Simulation summary

ScAl (Pm-3m, no. 221), Sc self-interstitial (Sc_{i}) | PBEsol (remark: not checked against measurements; its lowest form is Sc on Al's site plus Al interstitial) | defect formation energy (effective), E_f^eff, for the on-stoichiometry crystal at 300 °C 3.87 eV | binding energy E_b (isolated defects minus complex) for Sc on Al's site and Al interstitial 0.24 eV
RuAl (Pm-3m), under a constant hydrostatic pressure of 8 GPa, in shear on (110) along [001], other stresses relaxed, stress and strain counted from the hydrostatic state | RPBE (remark: not checked against measurements; in r2SCAN an instability sets in before the peak) | ideal shear strength τ_max (first peak of true stress vs. strain) 18.7 GPa | engineering shear strain at peak shear stress 24.5 %